ωB97M-V//ωB97X-D3(BJ) run on gaseous Ag(CNMe), name: (methyl isocyanide)silver finished: Ag 5s weight in the excess-electron MO of the fragmented anion = 98 %, spatial extent (rms radius) of the excess-electron orbital in the fragmented anion = 2.3 angstrom